First-principles data

We ran r2SCAN+rVV10 on a shorted metal-ferroelectric-metal structure of Pca2_1 ZrO2(001) with W(110) as top and bottom electrodes (8 cation planes thick, bcc W strained to fit the film, abrupt single-domain model, polarization counted from cubic fluorite, with 1/2 O added for each outermost cation at its top interface, polarized toward the top interface, at the interface that the polarization points toward) (remark: not checked against measurements; the film reconstructed here) and found that its interlayer spacing between the last cation layer of the film and the first electrode layer is 2.70 Å, its buckling of the first electrode layer is 0.29 Å, its net charge of the nearer electrode half by Bader partitioning, normalised to interface area is 4.00 e/nm², its average Bader charge of the film's outermost O atoms is -1.26 e and its signed distance from the film's outermost cation plane to its outermost oxygen atom (outward positive) is 1.38 Å.

We ran r2SCAN+rVV10 on a RuAl(110)/FE-Hf0.5Zr0.5O2(001) (Pca2_1)/RuAl(110) junction at zero bias (short circuit) (8 cation planes thick, ordered alloy, CsCl-type RuAl strained to fit the film, abrupt single-domain model, polarization counted from cubic fluorite, with 1/2 O removed for each outermost cation at its top interface, polarized toward the top interface, at the interface that the polarization points away from) (remark: not checked against measurements) and found that its interlayer spacing between the last cation layer of the film and the first electrode layer is 2.72 Å, its buckling of the first electrode layer is 0.27 Å, its net charge of the nearer electrode half by Bader partitioning, normalised to interface area is 4.04 e/nm², its average Bader charge of the film's outermost O atoms is -1.40 e and its signed distance from the film's outermost cation plane to its outermost oxygen atom (outward positive) is 1.57 Å.

When a shorted capacitor of wurtzite Al0.67Sc0.33N (0001) between Ti-ended TiN(111) electrodes (8 cation planes thick, ordered alloy with zigzag chains of the rarer cation, rock-salt TiN strained to fit the film, abrupt single-domain model, with Mo in place of the metal of the electrode's first plane at its top interface, polarized away from the top interface, at the interface that the polarization points away from) is calculated with r2SCAN+rVV10 (remark: not checked against measurements; the electrode is strained by up to 5.6%; an electrode reconstructed), the interlayer spacing between the last cation layer of the film and the first electrode layer is 2.47 Å, the buckling of the first electrode layer is 0.08 Å, the net charge of the nearer electrode half by Bader partitioning, normalised to interface area is 3.60 e/nm², the average Bader charge of the film's outermost N atoms is -2.01 e and the signed distance from the film's outermost cation plane to its outermost nitrogen atom (outward positive) is 0.85 Å.

We ran r2SCAN+rVV10 on a short-circuited RhAl/PbZr0.5Ti0.5O3/RhAl (001) heterostructure with Rh-terminated RhAl and with PbZr0.5Ti0.5O3 in the tetragonal P4mm phase (17 cation planes thick, ending in (Zr,Ti)O2, ordered alloy, CsCl-type RhAl strained to fit the film, abrupt single-domain model, at the interface that the polarization points away from) (remark: not checked against measurements; the electrode is strained by up to 5.2%) and found that its interlayer spacing between the last cation layer of the film and the first electrode layer is 2.38 Å, its buckling of the first electrode layer is 0.00 Å, its net charge of the nearer electrode half by Bader partitioning, normalised to interface area is 1.82 e/nm², its average Bader charge of the film's outermost O atoms is -1.19 e and its signed distance from the film's outermost cation plane to its outermost oxygen atom (outward positive) is 0.30 Å.

We ran r2SCAN+rVV10 on a shorted capacitor of polar (Pca21) HfO2 (001) between Mo(110) electrodes (8 cation planes thick, bcc Mo strained to fit the film, abrupt single-domain model, polarization counted from cubic fluorite, with 1/2 O removed and 1/2 N added for each outermost cation at its top interface, polarized toward the top interface, at the interface that the polarization points away from) (remark: not checked against measurements) and found that its interlayer spacing between the last cation layer of the film and the first electrode layer is 2.78 Å, its buckling of the first electrode layer is 0.31 Å, its net charge of the nearer electrode half by Bader partitioning, normalised to interface area is 2.99 e/nm², its average Bader charge of the film's outermost O atoms is -1.24 e and its signed distance from the film's outermost cation plane to its outermost oxygen atom (outward positive) is 1.45 Å.

When a polar o-phase (Pca21) Hf0.5Zr0.5O2 (111) layer between two grounded Rh (111) contacts (10 cation planes thick, ordered alloy, fcc Rh strained to fit the film, abrupt single-domain model, polarization counted from cubic fluorite, at the interface that the polarization points away from) is calculated with r2SCAN+rVV10 (remark: not checked against measurements), the interlayer spacing between the last cation layer of the film and the first electrode layer is 2.88 Å, the buckling of the first electrode layer is 0.12 Å, the net charge of the nearer electrode half by Bader partitioning, normalised to interface area is 0.92 e/nm², the average Bader charge of the film's outermost O atoms is -1.23 e and the signed distance from the film's outermost cation plane to its outermost oxygen atom (outward positive) is 0.99 Å.

We ran r2SCAN+rVV10 on a shorted capacitor of polar (Pca21) Hf0.5Zr0.5O2 (001) on Ti-ended TiN(111) and under Ir(111) (8 cation planes thick, ordered alloy, rock-salt TiN and fcc Ir strained to fit the film, abrupt single-domain model, polarization counted from cubic fluorite, polarized away from the top interface, at the interface that the polarization points away from) (remark: not checked against measurements; the top electrode is strained by up to 6.9%; the film became distorted at an interface) and found that its interlayer spacing between the last cation layer of the film and the first electrode layer is 3.06 Å, its buckling of the first electrode layer is 0.08 Å, its net charge of the nearer electrode half by Bader partitioning, normalised to interface area is 0.69 e/nm², its average Bader charge of the film's outermost O atoms is -1.15 e and its signed distance from the film's outermost cation plane to its outermost oxygen atom (outward positive) is 1.10 Å.

We ran r2SCAN+rVV10 on a shorted metal-ferroelectric-metal structure of Pca2_1 ZrO2(001) with Mo(110) as top and bottom electrodes (8 cation planes thick, bcc Mo strained to fit the film, abrupt single-domain model, polarization counted from cubic fluorite, with 1/2 O removed and 1/2 N added for each outermost cation at its top interface, polarized toward the top interface, at the interface that the polarization points toward) (remark: not checked against measurements; the film reconstructed here) and found that its interlayer spacing between the last cation layer of the film and the first electrode layer is 2.54 Å, its buckling of the first electrode layer is 0.38 Å, its net charge of the nearer electrode half by Bader partitioning, normalised to interface area is 2.36 e/nm², its average Bader charge of the film's outermost N atoms is -1.53 e, its average Bader charge of the film's outermost O atoms is -1.27 e and its signed distance from the film's outermost cation plane to its outermost nitrogen atom (outward positive) is 1.19 Å.

We ran r2SCAN+rVV10 on a shorted capacitor of polar (Pca21) ZrO2 (111) between Ru(0001) electrodes (6 cation planes thick, hcp Ru strained to fit the film, abrupt single-domain model, polarization counted from cubic fluorite, with 1/2 O removed and 1/2 F added for each outermost cation at its top interface, polarized toward the top interface, at the interface that the polarization points away from) (remark: not checked against measurements) and found that its interlayer spacing between the last cation layer of the film and the first electrode layer is 2.88 Å, its buckling of the first electrode layer is 0.16 Å, its net charge of the nearer electrode half by Bader partitioning, normalised to interface area is 1.37 e/nm², its average Bader charge of the film's outermost O atoms is -1.25 e and its signed distance from the film's outermost cation plane to its outermost oxygen atom (outward positive) is 0.98 Å.

When a shorted capacitor of wurtzite Zn0.67Mg0.33O (0001) between W-ended WN(0001) electrodes (8 cation planes thick, ordered alloy with zigzag chains of the rarer cation, NiAs-type WN strained to fit the film, single domain, at the interface that the polarization points toward) is calculated with r2SCAN+rVV10 (remark: not checked against measurements; an interface reacted; the film reconstructed here), the interlayer spacing between the last cation layer of the film and the first electrode layer is 2.43 Å, the buckling of the first electrode layer is 0.05 Å, the net charge of the nearer electrode half by Bader partitioning, normalised to interface area is 2.29 e/nm², the average Bader charge of the film's outermost O atoms is -1.37 e and the signed distance from the film's outermost cation plane to its outermost oxygen atom (outward positive) is 1.12 Å.

We ran r2SCAN+rVV10 on a shorted metal-ferroelectric-metal structure of Pca2_1 Hf0.5Zr0.5O2(001) with W(110) as top and bottom electrodes (8 cation planes thick, ordered alloy, bcc W strained to fit the film, abrupt single-domain model, polarization counted from cubic fluorite, with Hf in place of all the outermost cations at its top interface, polarized toward the top interface, at the interface that the polarization points toward) (remark: not checked against measurements) and found that its interlayer spacing between the last cation layer of the film and the first electrode layer is 2.54 Å, its buckling of the first electrode layer is 0.35 Å, its net charge of the nearer electrode half by Bader partitioning, normalised to interface area is -0.19 e/nm², its average Bader charge of the film's outermost O atoms is -1.26 e and its signed distance from the film's outermost cation plane to its outermost oxygen atom (outward positive) is 0.86 Å.

When a shorted metal-ferroelectric-metal structure of Pca2_1 ZrO2(001) with B-terminated TiB2(0001) as top and bottom electrodes (8 cation planes thick, AlB2-type TiB2 strained to fit the film, abrupt single-domain model, polarization counted from cubic fluorite, at the interface that the polarization points toward) is calculated with r2SCAN+rVV10 (remark: not checked against measurements; the film reconstructed here), the interlayer spacing between the last cation layer of the film and the first electrode layer is 2.25 Å, the buckling of the first electrode layer is 0.41 Å, the net charge of the nearer electrode half by Bader partitioning, normalised to interface area is -1.13 e/nm², the average Bader charge of the film's outermost O atoms is -1.37 e and the signed distance from the film's outermost cation plane to its outermost oxygen atom (outward positive) is 0.60 Å.

We ran r2SCAN+rVV10 on the Pt(001)/P4mm-PbTiO3(001)/Pt(001) junction in short circuit (17 cation planes thick, ending in PbO, fcc Pt strained to fit the film, abrupt single-domain model, with Ba in place of all the outermost cations at its top interface, polarized toward the top interface, at the interface that the polarization points away from) (remark: not checked against measurements) and found that its interlayer spacing between the last cation layer of the film and the first electrode layer is 2.57 Å, its buckling of the first electrode layer is 0.31 Å, its net charge of the nearer electrode half by Bader partitioning, normalised to interface area is 0.64 e/nm², its average Bader charge of the film's outermost O atoms is -1.09 e and its signed distance from the film's outermost cation plane to its outermost oxygen atom (outward positive) is 0.40 Å.

We ran r2SCAN+rVV10 on a shorted metal-ferroelectric-metal structure of Pca2_1 ZrO2(001) with Ti-terminated TiN(111) as top and bottom electrodes (8 cation planes thick, rock-salt TiN strained to fit the film, abrupt single-domain model, polarization counted from cubic fluorite, with 1/2 O removed for each outermost cation at its top interface, polarized away from the top interface, at the interface that the polarization points toward) (remark: not checked against measurements; the film reconstructed here) and found that its interlayer spacing between the last cation layer of the film and the first electrode layer is 2.66 Å, its buckling of the first electrode layer is 0.17 Å, its net charge of the nearer electrode half by Bader partitioning, normalised to interface area is 5.99 e/nm², its average Bader charge of the film's outermost O atoms is -1.42 e and its signed distance from the film's outermost cation plane to its outermost oxygen atom (outward positive) is 1.51 Å.

We ran r2SCAN+rVV10 on a shorted metal-ferroelectric-metal structure of Pca2_1 HfO2(001) with Ti-terminated TiN(111) as top and bottom electrodes (10 cation planes thick, rock-salt TiN strained to fit the film, abrupt single-domain model, polarization counted from cubic fluorite, at the interface that the polarization points toward) (remark: not checked against measurements) and found that its interlayer spacing between the last cation layer of the film and the first electrode layer is 2.59 Å, its buckling of the first electrode layer is 0.25 Å, its net charge of the nearer electrode half by Bader partitioning, normalised to interface area is 4.06 e/nm², its average Bader charge of the film's outermost O atoms is -1.34 e and its signed distance from the film's outermost cation plane to its outermost oxygen atom (outward positive) is 1.38 Å.

When a shorted capacitor of tetragonal (P4mm) PbTiO3 (001) between RuO2-ended SrRuO3(001) electrodes (17 cation planes thick, ending in PbO, cubic perovskite SrRuO3 strained to fit the film, abrupt single-domain model, with La in place of all the outermost cations at its top interface, polarized away from the top interface, at the interface that the polarization points toward) is calculated with r2SCAN+rVV10 (remark: not checked against measurements), the interlayer spacing between the last cation layer of the film and the first electrode layer is 1.67 Å, the buckling of the first electrode layer is 0.14 Å, the net charge of the nearer electrode half by Bader partitioning, normalised to interface area is -3.32 e/nm², the average Bader charge of the film's outermost O atoms is -1.16 e and the signed distance from the film's outermost cation plane to its outermost oxygen atom (outward positive) is -0.37 Å.

We ran r2SCAN+rVV10 on a shorted metal-ferroelectric-metal structure of Pca2_1 Hf0.5Zr0.5O2(001) with N-terminated TiN(111) as top and bottom electrodes (8 cation planes thick, ordered alloy, rock-salt TiN strained to fit the film, abrupt single-domain model, polarization counted from cubic fluorite, with 1/2 O removed for each outermost cation at its top interface, polarized away from the top interface, at the interface that the polarization points away from) (remark: not checked against measurements) and found that its interlayer spacing between the last cation layer of the film and the first electrode layer is 2.10 Å, its buckling of the first electrode layer is 0.23 Å, its net charge of the nearer electrode half by Bader partitioning, normalised to interface area is -2.89 e/nm², its average Bader charge of the film's outermost O atoms is -1.06 e and its signed distance from the film's outermost cation plane to its outermost oxygen atom (outward positive) is 1.09 Å.

We ran r2SCAN+rVV10 on a wurtzite Zn0.67Mg0.33O(0001) film sandwiched between Ni-terminated NiAl(001) electrodes under short-circuit conditions (8 cation planes thick, ordered alloy with zigzag chains of the rarer cation, CsCl-type NiAl strained to fit the film, abrupt single-domain model, at the interface that the polarization points away from) (remark: not checked against measurements) and found that its interlayer spacing between the last cation layer of the film and the first electrode layer is 2.42 Å, its buckling of the first electrode layer is 0.10 Å, its net charge of the nearer electrode half by Bader partitioning, normalised to interface area is 3.06 e/nm², its average Bader charge of the film's outermost O atoms is -1.32 e and its signed distance from the film's outermost cation plane to its outermost oxygen atom (outward positive) is 0.75 Å.

When a PbZr0.5Ti0.5O3(001) thin-film capacitor (polar tetragonal P4mm phase) with TiC(001) electrodes at zero bias (short circuit) (16 cation planes thick, ending in (Zr,Ti)O2 below and PbO above, ordered alloy, rock-salt TiC strained to fit the film, abrupt single-domain model, polarized away from the top interface, at the interface that the polarization points away from) is calculated with r2SCAN+rVV10 (remark: not checked against measurements; the electrode is strained by up to 7.7%), the interlayer spacing between the last cation layer of the film and the first electrode layer is 2.78 Å, the buckling of the first electrode layer is 0.96 Å, the net charge of the nearer electrode half by Bader partitioning, normalised to interface area is 2.35 e/nm², the average Bader charge of the film's outermost O atoms is -1.27 e and the signed distance from the film's outermost cation plane to its outermost oxygen atom (outward positive) is 0.43 Å.

We ran r2SCAN+rVV10 on a shorted capacitor of polar (Pca21) Hf0.5Zr0.5O2 (001) between TiC(110) electrodes (8 cation planes thick, ordered alloy, rock-salt TiC strained to fit the film, single domain, polarization counted from cubic fluorite, at the interface that the polarization points away from) (remark: not checked against measurements; an electrode reconstructed; an interface reacted; the film reconstructed here) and found that its interlayer spacing between the last cation layer of the film and the first electrode layer is 2.36 Å, its buckling of the first electrode layer is 0.64 Å, its net charge of the nearer electrode half by Bader partitioning, normalised to interface area is 2.51 e/nm², its average Bader charge of the film's outermost O atoms is -1.30 e and its signed distance from the film's outermost cation plane to its outermost oxygen atom (outward positive) is 1.23 Å.

When a shorted capacitor of polar (Pca21) Hf0.5Zr0.5O2 (001) on Ti-ended TiN(111) and under Al(111) (8 cation planes thick, ordered alloy, rock-salt TiN and fcc Al strained to fit the film, abrupt single-domain model, polarization counted from cubic fluorite, polarized away from the top interface, at the interface that the polarization points away from) is calculated with r2SCAN+rVV10 (remark: not checked against measurements; the top electrode is strained by up to 6.9%; an electrode reconstructed; the film became distorted at an interface), the interlayer spacing between the last cation layer of the film and the first electrode layer is 3.05 Å, the buckling of the first electrode layer is 0.22 Å, the net charge of the nearer electrode half by Bader partitioning, normalised to interface area is 3.63 e/nm², the average Bader charge of the film's outermost O atoms is -1.46 e and the signed distance from the film's outermost cation plane to its outermost oxygen atom (outward positive) is 1.20 Å.

When a shorted metal-ferroelectric-metal structure of Pca2_1 Hf0.5Zr0.5O2(001) with Mo(110) as top and bottom electrodes (8 cation planes thick, ordered alloy, bcc Mo strained to fit the film, abrupt single-domain model, polarization counted from cubic fluorite, with Mg in place of all the outermost cations and 1 O removed for each outermost cation at its top interface, polarized toward the top interface, at the interface that the polarization points toward) is calculated with r2SCAN+rVV10 (remark: not checked against measurements; the film became distorted at an interface; the film reconstructed here), the interlayer spacing between the last cation layer of the film and the first electrode layer is 2.79 Å, the buckling of the first electrode layer is 0.17 Å and the net charge of the nearer electrode half by Bader partitioning, normalised to interface area is -2.90 e/nm².